Computed values

| formula | system | method | remark | result |
|---|---|---|---|---|
| 6-cation-layer brookite TiO2(010) slab in vacuum | hkl in the 9.2 × 5.4 × 5.1 Å cell setting, 2 H2O/47 Å² adsorbed on each face | r2SCAN+rVV10 | not checked against measurements | layer-averaged cation Bader charge (cation layer 1 from the surface, mean of top and bottom) 2.31 e; layer-averaged cation Bader charge (cation layer 2 from the surface, mean of top and bottom) 2.34 e; layer-averaged cation Bader charge (cation layer 3 from the surface, mean of top and bottom) 2.35 e |
| free-standing HfO2 slab (parent phase: monoclinic P21/c, orientation: (011), cation layers: 8) | 3 O_ads (peroxide)/37 Å² on each face | r2SCAN+rVV10 | not checked against measurements | layer-averaged cation Bader charge (cation layer 1 from the surface, mean of top and bottom) 2.60 e; layer-averaged cation Bader charge (cation layer 2 from the surface, mean of top and bottom) 2.63 e; layer-averaged cation Bader charge (cation layer 3 from the surface, mean of top and bottom) 2.66 e; layer-averaged cation Bader charge (cation layer 4 from the surface, mean of top and bottom) 2.65 e |
| a free-standing (01-12) film of 8 cation layers cut from α (corundum, R-3c) Al2O3 | indexed on a 4.8 × 4.8 × 13.0 Å cell, with 1 × (O replaced by 2 Cl) on each face per 24 Å² cell | r2SCAN+rVV10 | not checked against measurements | layer-averaged cation Bader charge (cation layer 1 from the surface, mean of top and bottom) 2.49 e; layer-averaged cation Bader charge (cation layer 2 from the surface, mean of top and bottom) 2.50 e; layer-averaged cation Bader charge (cation layer 3 from the surface, mean of top and bottom) 2.52 e; layer-averaged cation Bader charge (cation layer 4 from the surface, mean of top and bottom) 2.52 e |
| free-standing (100) slab of nonpolar orthorhombic (Pbcn) Hf0.5Zr0.5O2 with 6 cation layers | clean film at a biaxial strain of -3%, Hf planes alternating with Zr planes, indexed to a 4.9 × 5.7 × 5.2 Å bulk cell | r2SCAN+rVV10 | not checked against measurements; it may have no barrier to the lower form; only metastable | average cation Bader charge in cation layer 1 (counted from the surface with the higher vacuum level) 2.59 e; average cation Bader charge in cation layer 2 (counted from the surface with the higher vacuum level) 2.66 e; average cation Bader charge in cation layer 3 (counted from the surface with the higher vacuum level) 2.66 e; average cation Bader charge in cation layer 4 (counted from the surface with the higher vacuum level) 2.67 e; average cation Bader charge in cation layer 5 (counted from the surface with the higher vacuum level) 2.66 e; average cation Bader charge in cation layer 6 (counted from the surface with the higher vacuum level) 2.56 e |
| free-standing (11-20) film of 8 cation layers cut from hexagonal (P-3m1) La2O3 | hkl in the 3.9 × 3.9 × 6.1 Å cell setting, 2 H2O/41 Å² adsorbed on each face | r2SCAN+rVV10 | not checked against measurements | layer-averaged cation Bader charge (cation layer 1 from the surface, mean of top and bottom) 2.17 e; layer-averaged cation Bader charge (cation layer 2 from the surface, mean of top and bottom) 2.10 e; layer-averaged cation Bader charge (cation layer 3 from the surface, mean of top and bottom) 2.08 e; layer-averaged cation Bader charge (cation layer 4 from the surface, mean of top and bottom) 2.08 e |